With TM, we obtain for rhombohedral HfTiSnS6 (space group No. 148) (R-3 ordering, 0% unlike pairs) (remark: doubtful: it includes the strain energy of another functional's geometry) a total-energy difference E − E(ordered R3) of 4.219 meV/atom. Calculations on rhombohedral Co4NiCu3 (space group No. 166) with DFT (r2SCAN) yield a net magnetic moment μ of 0.97 μB per atom. With DFT (r2SCAN), we obtain for monoclinic Mo2Cr2C3 (space group No. 12) (uniaxial strain ε = +1.5% along [010]) a density of electronic states g(E) within roughly 0.2 eV on either side of the Fermi level of 0.677 states/eV per atom, a strain-induced change in total energy of 2.465 meV/atom and a uniaxial stress σ (positive in tension) of 4.609 GPa. Calculations on tetragonal ScB4N5 (space group No. 82) with DD-RSH-CAM yield a calculated lowest direct bandgap of 5.807 eV. Calculations on rhombohedral Sc2Al3BN6 (space group No. 146) ((0001) biaxial strain, ε∥ = +3%, ε⊥ = 0) with HSE06+BSE yield an EB of the lowest-lying direct exciton of 0.642 eV, an excitation energy of the lowest-lying bright excitonic state of 3.937 eV and a n at 589 nm including e–h interaction of 2.531. With rev-vdW-DF2, we obtain for orthorhombic HoSCl (space group No. 59) (uniaxial strain ε = +1.5% along [001]) a net magnetic moment μ of 1.33 μB per atom. With DFT (PBEsol), we obtain for rock-salt NbC (space group Fm-3m) a density of electronic states g(E) within roughly 0.2 eV on either side of the Fermi level of 0.357 states/eV per atom, a Fermi velocity averaged over the Fermi surface of 8.259 10⁵ m/s, a G_VRH of 215.6 GPa, an E_Hill of 529.0 GPa, an elastic stiffness coefficient c11 of 716.5 GPa and an elastic stiffness coefficient c12 of 125.3 GPa. Experimentally, it has a shear modulus of 167 GPa (average shear modulus), a Young's modulus of 580 GPa, a C11 of 620 GPa (rock salt, single crystal) and a C12 of 200 GPa (rock salt, single crystal). Calculations on rhombohedral AgZn5Ga4 (space group No. 166) with DFT (PBEsol) yield a mean atomic volume of 15.8 Å3/atom. With hybrid DFT (HSE06), we obtain for tetragonal Ba2PtHgN (space group No. 123) a density of electronic states g(E) within roughly 0.2 eV on either side of the Fermi level of 0.566 states/eV per atom, a G_VRH of 24.27 GPa, an E_Hill of 63.73 GPa, an elastic stiffness coefficient c11 of 80.17 GPa, an elastic stiffness coefficient c12 of 23.20 GPa and an elastic stiffness coefficient c13 of 34.41 GPa. Calculations on Sr2UZnO6 (space group Fm-3m) with DFT (PBEsol) yield an E_f of -2.76 eV per atom. Calculations on tetragonal Cu3VSe2Te2 (space group No. 119) with DFT-LDA (remark: doubtful: it includes the strain energy of another functional's geometry) yield a total-energy difference E − E(ordered Cmm2) of 4.473 meV/atom. Calculations on orthorhombic GdCoPbSi2 (space group No. 39) (5 GPa) with DFT (PBEsol) yield a distance from gadolinium to the furthest atom in its first coordination sphere of 3.421 angstrom and a volume change of -4.540 %.